r2SCAN predicts that a neutral B interstitial defect in Ta2Pd [#129] (24-site supercell) has a largest shift of a host atom of 0.222 Å. r2SCAN predicts that neutral interstitial Y in Y4AuAl3 [#123] (32-site supercell) has a largest shift of a host atom of 2.029 Å. r2SCAN gives a neutral Cd vacancy in Cd2OTe [I-42d] (32-atom cell) a largest shift of a host atom of 0.705 Å. r2SCAN gives neutral interstitial P in Sr2Pt6BP [#166] (30-site supercell) a largest shift of a host atom of 1.002 Å. r2SCAN gives a neutral Li interstitial in Ba3TiFe2O9 [P-3m1] (30-atom cell) a largest shift of a host atom of 0.361 Å. r2SCAN predicts that a neutral Ir vacancy (14-fold site) in Mg2Ir5AlB2 [#127] (40-site supercell) has a largest shift of a host atom of 0.102 Å. r2SCAN predicts that neutral interstitial Se in K2PbZrSe4 [#10] (32-site supercell) has a largest shift of a host atom of 1.288 Å. r2SCAN predicts that a neutral N interstitial in MgRhIn2 [Cmcm] (24-atom cell) has a largest shift of a host atom of 0.217 Å. r2SCAN gives a neutral S interstitial in Mg3CdZn4S8 [Cm] (32-atom cell) a largest shift of a host atom of 1.027 Å. r2SCAN predicts that a neutral O interstitial defect in Mg2YAg [#63] (32-site supercell) has a largest shift of a host atom of 0.178 Å. HSE06 gives a neutral O interstitial defect in TlNiGaF6 [#149] (27-site supercell) a largest shift of a host atom of 1.318 Å. r2SCAN gives a neutral C interstitial defect in HfZr4Ag [#123] (24-site supercell) a largest shift of a host atom of 0.093 Å. r2SCAN gives neutral interstitial Li in CsLiZrF6 [#149] (27-site supercell) a largest shift of a host atom of 1.178 Å. r2SCAN gives a neutral N vacancy (site 2 of 5) in Zr5V2C2N5 [#1] (28-site supercell) (remark: doubtful: the cells may differ in a second way, such as a distortion that only some of them made, so their differences needn't come from the stated change) a largest shift of a host atom of 0.142 Å. r2SCAN gives neutral interstitial Al in Nb3Mo3Al2C4 [#156] (48-site supercell) a largest shift of a host atom of 0.882 Å. HSE06 gives a neutral Pb interstitial in PbCd5S2Se4 [Cm] (36-atom cell) a largest shift of a host atom of 2.224 Å. r2SCAN predicts that a neutral B interstitial defect in B2 LaTl (32-site supercell) has a largest shift of a host atom of 0.306 Å. r2SCAN gives a neutral H interstitial defect in Ni3Cu2Al [#147] (36-site supercell) a largest shift of a host atom of 0.033 Å. r2SCAN gives a neutral Cr interstitial in Zn2Cr3AlSe8 [R-3m] (28-atom cell) a largest shift of a host atom of 0.307 Å. r2SCAN predicts that a neutral P interstitial in TaNbMo5P7 [P3m1] (42-atom cell) has a largest shift of a host atom of 0.951 Å. r2SCAN predicts that a neutral W vacancy in Ti2WNi [#123] (32-site supercell) has a largest shift of a host atom of 0.097 Å. r2SCAN predicts that a neutral O interstitial in MnSb4Se7 [C2/m] (36-atom cell) (remark: not the ground state) has a largest shift of a host atom of 1.351 Å. r2SCAN predicts that neutral interstitial Ba in BaPtPdIn2 [#129] (30-site supercell) has a largest shift of a host atom of 1.311 Å. r2SCAN gives a neutral Ba vacancy in BaRhCu2 [#160] (32-site supercell) a largest shift of a host atom of 0.448 Å.